Computed values

Task: estimate the r2SCAN-D4/SMD//B3LYP-D4 result for the aqueous oxidation of the Si-Si bond of SiF3-SiH2CH3 (a cluster model of carbon-doped silicon) by H2O2 (3 more waters included explicitly, 1 mol dm⁻³ etchant, oxidation proceeds stepwise) (remark: this method missed its lab check).
Answer: Gibbs energy of activation at 25 °C taken as the largest increase from the reactants or any preceding minimum 25.5 kJ/mol and log10 of the Eyring rate constant per bond (s⁻¹) at 25 °C and 1 M etchant 8.3

Task: estimate the HSE06//r2SCAN+rVV10 result for β-Si3N4(10-10) with 4.5 NH2 and 4.5 NH per nm², after adsorbing 1.5 HF per nm² (1.32 nm² cell).
Answer: valence band edge of the top half of the slab, referenced to the vacuum level -5.59 eV and LUMO energy of the top half of the slab with respect to the vacuum level -0.72 eV

Task: estimate the HSE06 result for self-trapped holes (a peroxide at charge +2) in amorphous Ga-Zn oxide (Ga:Zn = 1:1) (in a few-Å radius around an O site at the VB edge (original nearest neighbors Ga 1.85 Å, Zn 1.92 Å, Zn 2.04 Å), E$_{F}$ at the CB edge, perfect film as reference) (remark: a learned potential made the glass; not checked against measurements, and a related check on crystals missed; one site in one model).
Answer: formation energy of the defect in the +2 charge state 4.14 eV

Q: What does RPBE ΔSCF on r2SCAN+rVV10 geometries give for a surface Mo atom (bonded to H and 10 Mo; level with the adsorbate-free surface's top heavy atom) beside intact adsorbed Hf(OtBu)4 on bare Mo(110) (coverage 0.65 per nm²) (remark: its lab check passed, but had no case like this)?
A: The Mo 3d5/2 core-level binding energy (CLBE, Fermi-level reference, aligned to one measured peak) is 227.65 eV and the ΔBE(Mo 3d5/2) vs. the substrate peak is -0.24 eV.

Q: What does rev-vdW-DF2 give for the band of the O-H stretch of hydrogen-bonded OH bonded to two Al (the lower in wavenumber of 2 such; one mode per cell) at the reacting site after the step O-SiMe3* + ZnEt2 → O-ZnEt* + SiMe3Et (earlier: SiMe3(NMe2) binds at O-H and loses NMe2 as HNMe2) on hydroxylated (0001) surface of α-Al$_{2}$O$_{3}$ at a bridging OH coverage of 15.3 nm⁻² (lateral cell size 1.4 nm²) (remark: not checked against measurements; the product may have lower forms)?
A: The IR intensity per cell from the dynamic dipole normal to the surface is 2.2 km/mol.

Q: What does DD-PBE0 give for O interstitial in amorphous In$_{2}$O$_{3}$ (where, in charge state 0, a peroxide bond joins an O with 2.15 and 2.40 Å bonds to In and an O with 2.20, 2.23 and 2.26 Å bonds to In) (remark: a learned potential made the glass; not checked against measurements, and a related check on crystals missed; a single hole may be bound too weakly; one site in one model; a lower form of another sort isn't counted)?
A: The effective electron correlation energy (U) is -1.26 eV.

Task: estimate the optB86b-vdW on r2SCAN geometries result for vacancy-assisted Bi migration in RuAl in Pm$\bar{3}$m, no. 221 (Al-substitutional, in a pair with V_Al, rich limits at Δμ$_{i}$ = 0 or zero vacancy formation energy, whichever is reached first, without other compounds) (remark: the same calculation in r2SCAN missed its lab check; a structure wasn't relaxed in its final electronic state; an upper bound; the vacancy wasn't relaxed in its final electronic state; diffusion in real samples may be far faster).
Answer: activation energy of diffusion with equilibrium vacancies, Ru-rich 5.11 eV and activation energy of diffusion with equilibrium vacancies, Al-rich 6.37 eV

Task: estimate the HISS result for indium on the hafnium site near the interface of a-HfO$_{2}$ on a-In$_{3}$GaZn$_{2}$O$_{8}$ (site in the amorphous HfO$_{2}$ film, 5.6 Å off interface 2, CN = 6 (O)) (remark: one site in one model; a metastable level in HSE06; the same calculation in HSE06 missed its lab check).
Answer: 0/-1 CTL referenced to the VBM of amorphous In$_{3}$GaZn$_{2}$O$_{8}$ 1.63 eV

Task: estimate the RPBE//rev-vdW-DF2 result for the reaction AlH(CH3)2* → AlH(CH3)* + CH3* on Al/Sc-terminated Al3Sc(111) precovered with 8.6 CH3 per nm² (1.16 nm² cell) (remark: it binds differently on the clean surface).
Answer: ΔE$_{a}$,app (covered − clean), with gas-phase reference states 2.85 eV

Q: What does HSE06 give for an O self-interstitial in cubic Y$_{2}$O$_{3}$ in Ia$\bar{3}$, no. 206 (net spin moment: 0 μB for charge +2, 1 μB for charge +1) (remark: such energies were too low in their lab check)?
A: The vertical luminescence energy for conduction-band electron capture, initial defect charge +2 is 0.76 eV.

Q: What does r2SCAN give for a freestanding 0.59-nm-thick (001)-oriented thin film of TaAs in I4$_{1}$md, no. 109 (asymmetric slab of 4 atomic layers, ordered H adlayer (8.4 atoms/nm²) on the Ta-terminated top surface, 300 K, transport along the higher-conductivity in-plane <100> direction) (remark: not checked against measurements; magnetic here, unlike the bulk, perhaps spuriously; functionals differ widely on its moments)?
A: The ballistic conductance normalised to width is 2.73 G₀/nm, the Sharvin conductance per unit area is 0.361 ×10¹⁵ S/m², the ballistic conductance per unit area relative to bulk is 8.85, the conductivity relative to bulk at the same constant relaxation time is 6.61, the percentage of ballistic conductance carried by majority-spin electrons is 54 % and the ballistic conductance ratio G/G$_{clean}$ (same crystallographic direction) is 0.616.

Task: estimate the rev-vdW-DF2 result for the band of the Si-Cl stretch of Cl bonded to Si (mixed with the motion of the slab's own bonds; 3 modes per cell) at the reacting site after the step SiH2Cl2(g) → SiH2Cl* + Cl* (at two bonded surface atoms (bare Si and bare Si)) on Si(110) with adsorbed H covering the rest of the surface (lateral cell size 1.3 nm²) (remark: the product may have lower forms).
Answer: d$_{avg}$ of the bonds involved in the stretching mode 2.089 Å

Q: What does r2SCAN give for an O atom (bonded to 3 Ga; 3.68 Å from the defect) at an O vacancy with two H 2.7 and 4.2 Å away (charge +2; as one H on metal and a hydroxyl; the missing O was bonded to 3 Ga; the metals nearest to the vacant site are Ga at 2.0 Å, Ga at 2.1 Å, Ga at 2.4 Å, Ga at 2.8 Å and Ga at 3.4 Å) in amorphous oxide of Ga and Zn in the atomic ratio 5:1 (remark: such values missed their lab check; a learned potential made the glass)?
A: The ¹⁷O quadrupolar coupling constant C_Q is 4.76 MHz and the EFG asymmetry parameter η is 0.59.

Q: What does rev-vdW-DF2 give for an ordered monolayer of the thiol C8H18S (R-SH → RS* + ½ H2, R = octyl) on clean palladium (111) surface (3.81 molecules/nm², 1 per cell) (remark: this kind of calculation missed its lab check; r2SCAN+rVV10's magnetism here may be an artefact; such tilts were far too large)?
A: The chain tilt θ$_{t}$ away from the perpendicular to the surface is 48 °.

Q: What does r2SCAN give for an O atom (bonded to 1 Ga and 2 Zn; 3.09 Å from the defect) at an O vacancy (charge 0; the missing O was bonded to 2 Ga and 2 Zn; nearest metals Zn at 1.6 Å, Zn at 1.6 Å, Ga at 1.9 Å, Ga at 2.5 Å and Ga at 3.5 Å) in amorphous oxide of Ga and Zn in the atomic ratio 2:1 (remark: such values missed their lab check; a learned potential made the glass)?
A: The ¹⁷O quadrupolar coupling constant C_Q is 5.38 MHz and the EFG asymmetry parameter η is 0.68.

Q: What does LDA give for AlN:B,Gd (8.33 and 8.33 cat%, respectively), layered hexagonal structure with the layers fixed flat (zero pressure, one Al$_{40}$B$_{4}$Gd$_{4}$N$_{48}$ SQS) (remark: not checked against measurements)?
A: The a-axis length is 3.299 Å and the c is 4.253 Å.

Task: estimate the rev-vdW-DF2 result for the surface reaction CHC(CF$_{3}$)O_ads → CC(CF$_{3}$)O_ads + H_ads on single-crystal Rh(100) (remark: not checked against measurements).
Answer: reaction energy E$_{rxn}$, non-interacting separate adsorbates 0.24 eV

Task: estimate the r2SCAN result for lanthanum-doped cubic SrTiO$_{3}$ (space group Pm-3m), 3.7% Sr-site substitution, 6.2×10²⁰ cm⁻³ (periodically repeated neutral dopants, lattice constants fixed at the undoped r2SCAN values, no SOC) (remark: the same calculation in HSE06 missed its lab check; forms that distort the whole host were lower).
Answer: Fermi level position above the VBM 2.461 eV, m*$_{opt}$ (electrons) 0.726 m_0 and unscreened free-carrier plasma energy 1.09 eV

Q: What does PBEsol on rescaled r2SCAN geometries give for a suspended 0.8 nm diameter [100]-oriented nanowire of W$_{2}$N in I4$_{1}$/amd, no. 141 (periodic W$_{12}$N$_{6}$ cell of 18 atoms, current parallel to the wire, at 300 K) (remark: not checked against measurements; partly reconstructed from the ideal cut)?
A: The ballistic conductance at E − E$_{F}$ = -0.2 eV is 5.11 G₀, the ballistic conductance at E − E$_{F}$ = -0.1 eV is 5.85 G₀, the ballistic conductance at E − E$_{F}$ = +0.1 eV is 4.98 G₀ and the ballistic conductance at E − E$_{F}$ = +0.2 eV is 4.36 G₀.

Q: What does r2SCAN give for an O atom (bonded to 1 In and 2 Ga; 1.54 Å from the defect) at interstitial H (charge -1; as a hydroxyl; nearest metals Ga at 2.5 Å, In at 2.5 Å, In at 2.7 Å, In at 2.7 Å and In at 2.8 Å) in amorphous oxide of In and Ga in the atomic ratio 1:1 (remark: not checked against measurements; a learned potential made the glass; it may ionize in a larger cell; metals trap two of the electrons, and in HSE06 such forms are almost never as stable as charge +1; includes a lasting rearrangement of the glass; without the cell's charged background, about 0.2 eV higher per unit of positive charge; with the core hole its sign may differ)?
A: The ΔE$_{B}$(O 1s, initial state) with respect to the pristine-film O average is -0.03 eV and the initial-state ΔBE(O 1s) vs. the same atom without the defect is 0.23 eV.

Q: What does binary-encounter-Bethe (BEB) theory on G0W0 levels//ωB97X-D3(BJ) give for gaseous ZrH (name: zirconium monohydride) (remark: not checked against measurements; a ground state's spin is unsure)?
A: The total electron impact ionisation cross-section at 50 eV is 8.25 Å², the total electron impact ionisation cross-section at 70 eV is 7.91 Å², the total electron impact ionisation cross-section at 100 eV is 7.16 Å², the total electron impact ionisation cross-section at 200 eV is 5.21 Å², the total electron impact ionisation cross-section at 500 eV is 2.89 Å² and the total electron impact ionisation cross-section at 1000 eV is 1.71 Å².

Q: What does r2SCAN on r2SCAN+rVV10 geometries give for the reaction Zr-O + NH3 → Zr-NH2 + H-O of one molecule with one Zr-O bond in a-ZrSiO$_{4}$ (one typical site with d(Zr–O) = 2.19 Å, CN(attacked Zr) = 7 O, CN(leaving O) = 1 Si + 2 Zr, angles at O = 102° and 105° to this bond) (remark: not checked against measurements; a learned potential made the glass; other bonds change too; the search is unsure in glasses with a metal; includes a lasting rearrangement of the glass)?
A: The initial-state energy (molecule next to the bond) referenced to the free gas and the bare glass is 0.53 eV.

Task: estimate the HSE06 result for an Ir-on-Ga substitution in wurtzite GaN (charge -1, spin 3/2, about C3v symmetry, nucleus: Ga with 4 N at 1.93 to 1.95 Å, 6.38 Å from the atom with the most spin, mean of 6 alike) (remark: the sign means little, as η is near 1).
Answer: e²qQ/h for ⁶⁹Ga -4.01 MHz and EFG asymmetry parameter η 0.96

Q: What does LAK with a full core hole on r2SCAN geometries give for an O atom (of a hydroxyl; neighbours Zn at 2.11 Å (which has 5 O), Zn at 2.13 Å (4 O), In at 2.32 Å (5 O); H at 0.989 Å; 0.99 Å from the defect) at interstitial H (charge +1; as a hydroxyl; nearest metals Zn at 2.4 Å, Zn at 2.5 Å, Zn at 2.6 Å, In at 2.7 Å and Zn at 3.0 Å) in amorphous oxide of In and Zn in the atomic ratio 1:2 (remark: such values missed their lab check; a learned potential made the glass)?
A: The ΔE$_{onset}$ (O K-edge XAS, relative to the same atom without the defect) is 1.83 eV and the shift in the center of gravity of the O K-edge absorption relative to the same atom without the defect is 1.03 eV.